Formula	Symmetry	Case	Theory	Remark	Result
Ru3Ni	Pmm2	+1.5% biaxial strain in the (001) plane	r2SCAN	-	lattice constant a 2.735 Å; length of lattice vector b 4.243 Å; unit-cell parameter c 4.526 Å; ρ_calc 11.44 g/cm^3; avg. NN distance r_NN 2.593 Å; shortest Ni–X distance (X in the first shell) 2.588 Å
Ca2Ga2O5	Ima2	-1% equibiaxial strain in (001)	r2SCAN	-	lattice constant a 14.47 Å; length of lattice vector b 5.533 Å; unit-cell parameter c 5.405 Å; ρ_calc 4.597 g/cm^3; avg. NN distance r_NN 1.970 Å; shortest Ca–X distance (X in the first shell) 2.296 Å
CaTiN2	I4_1/amd	-	r2SCAN	-	lattice constant a 4.557 Å; unit-cell parameter c 9.001 Å; ρ_calc 4.121 g/cm^3; avg. NN distance r_NN 2.087 Å
Ti4CO2N	P4/mmm	-	r2SCAN	-	lattice constant a 3.021 Å; unit-cell parameter c 17.10 Å; ρ_calc 5.307 g/cm^3; avg. NN distance r_NN 2.127 Å
Ba2MnO3	P-3m1	at 4 GPa	HSE06	doubtful: two programs disagree under PBEsol	lattice constant a 3.593 Å
Sr2FeTaO6	P4/mmm	+2% biaxial strain in the (001) plane	r2SCAN	-	lattice constant a 4.040 Å; unit-cell parameter c 7.985 Å; ρ_calc 6.472 g/cm^3; avg. NN distance r_NN 2.126 Å; shortest O–X distance (X in the first shell) 1.940 Å; longest O–X distance (X = first-shell neighbor) 2.052 Å
Ni5SnAs2	Immm	-	r2SCAN	-	lattice constant a 3.702 Å; length of lattice vector b 5.187 Å; unit-cell parameter c 11.18 Å; ρ_calc 8.699 g/cm^3; avg. NN distance r_NN 2.357 Å
dichromium carbide (Cr2C)	Fddd	-4.5% equibiaxial strain in (001)	r2SCAN	-	lattice constant a 3.909 Å; length of lattice vector b 7.029 Å; unit-cell parameter c 14.51 Å; ρ_calc 7.731 g/cm^3; avg. NN distance r_NN 2.065 Å; shortest C–X distance (X in the first shell) 2.011 Å